DFT results

Compound & Case & Theory & Remark & Electronic energy change from the separated reactants to the fifth transition state (cadmium–selenium bond cleavage) [kJ mol⁻¹] \\
\hline
the aqueous oxidation of the Cd-Se bond of Cd(OH)(H2O)2-SeH (a cluster model of CdSe) by Br2 & 3 further explicit waters, etchant at 1 mol/L, multistep oxidation & ωB97M-V/SMD//B3LYP-D4 & this method missed its lab check; the vibrations don't confirm a saddle; includes the metal's uptake of water; the metal may hold too few waters & -189.2 \\